First-principles data

Task: estimate the AK13 result for stannite Cu2HgSiTe4.
Answer: calculated widest gap near the Fermi level 0.476 eV and calculated gap between filled and empty levels 0.476 eV